Calculated properties

crystal, space group, theory, Fermi-level density of states [per eV per atom]
Ce4Pu3O12, P-1, r2SCAN+U, 1.20
Sc2ZrSnB, P4/mmm, DFT (r2SCAN), 0.42
Pd3S2, C2/c, DFT (r2SCAN), 0.45
SrCu12, I4/mmm, DFT (r2SCAN), 0.30
Ni2CuBi4, Cmcm, r2SCAN+rVV10, 0.36
YHfIn6, P4/mmm, DFT (r2SCAN), 0.31
HfFe4B, P6/mmm, DFT (r2SCAN), 0.49
CrNbTe4, P2/m, r2SCAN+rVV10, 0.23
Sc3Mo2Ge4, Pnma, DFT (r2SCAN), 0.59
CsReBr6, C2/c, r2SCAN+rVV10, 0.48
Hf3Cu6Ga5, Immm, DFT (r2SCAN), 0.36
Hf3Zr2Rh2, C2/m, DFT (r2SCAN), 0.96
Ir2MoAl, P4/mmm, DFT (r2SCAN), 0.24
MgCu2-type ZrW2, -, DFT (r2SCAN), 0.39
SrFe2C2, I4/mmm, DFT (r2SCAN), 0.22
CaAu10In, Pmmm, DFT (r2SCAN), 0.33
Ba2Mg3AlGe4, P-4m2, DFT (r2SCAN), 0.17
NpIr3B2, P6/mmm, DFT (r2SCAN), 0.35
ErPtGe2, Immm, DFT (r2SCAN), 0.26
Rb5ThO5, C2/m, DFT (r2SCAN), 0.75
Ni5Ga4Al, P4/mmm, DFT (r2SCAN), 0.40
ScP2Se6, R3, r2SCAN+rVV10, 0.64
Ti2MoC2, C2/m, DFT (r2SCAN), 0.51
Hf6RuSn2, P-62m, DFT (r2SCAN), 0.81
BaAuAl3, Cmcm, DFT (r2SCAN), 0.36
LaPd4Ge, Cmmm, DFT (r2SCAN), 0.47
NpNiSi3, I4mm, DFT (r2SCAN), 0.30
Fe5RuAl6, P2/m, DFT (r2SCAN), 0.36
VMo4Ir5, P4/mmm, DFT (r2SCAN), 0.59
Ca2ScPd2, P4/mbm, DFT (r2SCAN), 0.64
VMoNi6, Pmm2, DFT (r2SCAN), 0.75
Au3In2, P-3m1, DFT (r2SCAN), 0.26